First-principles data

When gaseous Mo(OSi(NH2)3)(N(CH3)2)3 is calculated with PW6B95-D3(BJ)//ωB97X-D3(BJ), the singlet–triplet gap (E_S − E_T) is 6.4 kJ mol⁻¹. When SiH₂Cl adsorbed on Si-terminated IrSi(011) (axes b < a < c) with 8.9 Cl per nm² adsorbed beforehand (slab area 1.57 × 10⁻¹⁴ cm² per cell) is calculated with optB88-vdW//rev-vdW-DF2 (remark: the same calculation in rev-vdW-DF2 missed its lab check on clean surfaces; the layer rearranges into a higher form than its reference, and a lower one may exist), the E_form (ref. SiH₄(g), HCl(g), H₂(g)) is -1.52 eV and the adsorption energy penalty vs. the clean surface (positive = weaker binding) is 0.80 eV. We ran DFT-r2SCAN on an O atom (of a hydroxyl; neighbours Zn at 2.01 Å (which has 4 O), In at 2.10 Å (5 O), In at 2.54 Å (6 O); H at 0.997 Å; 1.0 Å from the defect) at interstitial H (charge +1; as a hydroxyl; nearest metals Zn at 2.3 Å, Zn at 2.5 Å, In at 2.8 Å, In at 2.8 Å and In at 3.0 Å) in amorphous In-Zn oxide (In:Zn = 1:3) (remark: such values missed their lab check; a learned potential made the glass; includes a lasting rearrangement of the glass) and found that its NQCC C_Q for ¹⁷O is -4.49 MHz and its asymmetry parameter of the nuclear quadrupole interaction is 0.52. When a vacant Si site near the interface of SiO₂ on 4H-SiC(11̄00) (4H-SiC region, 1.9 Å from interface no. 1, 4 C in the site's first coordination shell) is calculated with DFT-HSE06 (remark: one site in one model), the total spin magnetisation in charge state -2 is 2 μ_B, the minimum C–C distance across the vacancy (q = -2) is 3.21 Å and the max. Hirshfeld spin per atom (C, q = -2) is 0.54 μ_B. When NbC in Fm-3m (in tension along [100], other stresses relaxed) is calculated with RPBE, the true stress at 1% tensile strain is 5.64 GPa, the true stress at 2.5% tensile strain is 12.9 GPa and the true stress at 5% tensile strain is 22.3 GPa. When Clᵢ in MoN in Pnma, No. 62 (Cl_N plus the kicked-out N atom, p_HCl = p_H₂ = 1 bar, competing compounds not considered) is calculated with r2SCAN+rVV10 on rescaled r2SCAN geometries (remark: not checked against measurements; the defect's cell may have distorted, which slightly raises its energy; the small cell strains the interstitial, raising its energy), the log₁₀ c_eq (dissolved Cl atoms per host atom, T = 100 °C) is -95.6, the log₁₀ c_eq (dissolved Cl atoms per host atom, T = 400 °C) is -55.4 and the log₁₀ c_eq (dissolved Cl atoms per host atom, T = 800 °C) is -36.6. We ran DFT-r2SCAN on near-interface V_O in a Hf₀.₅Zr₀.₅O₂/SiO₂/Si(001) heterostructure (depth 1.0 Å in a-SiO₂ from interface 4, the lower face of Si(001), with 2 Si nearest neighbours) (remark: one site in one model; one charge is only metastable; not converged with the cell's size; the same calculation in HSE06 missed its lab check) and found that its energy of the +2/0 charge transition level above the valence-band maximum of silicon is -0.49 eV. We ran DD-PBE0 on HSE06 geometries on the (Mg_Ga + Hᵢ) complex in GaAs (charge -1, spin 1/2, about Cs symmetry, nucleus: Ga with 4 As at 2.46 to 2.57 Å, 4.21 Å from the atom with the most spin) (remark: this charge is never the stable one; not fully relaxed; the isotropic part lacks core polarization) and found that its A_iso(⁶⁹Ga) is 1282 MHz and its axial hyperfine coupling constant b of ⁶⁹Ga (with A∥ = a + 2b) is 37.6 MHz.